Computed values

a mean-field microkinetic model on optB88-vdW//rev-vdW-DF2 (worse than guessing on published processes) predicts that thermal ALD of TaN on N-terminated ε-TaN(10-11) from TaI5, then H2, then NH3 (doses: 10 Pa for 2 s then 100 Pa for 10 s then 100 Pa for 10 s, with 5 s purges) (remark: this model missed its lab check; the model lacks some of a nitride's states, so a lack of growth may be false; no growth of TaN; that may be false, as this functional puts deposition too far uphill; the outcome rests on a by-product's vapour pressure, which is very unsure) has a net N deposition per ALD cycle at 200 °C of 0.00 atoms/nm² and a net Ta deposition per ALD cycle at 200 °C of 0.00 atoms/nm².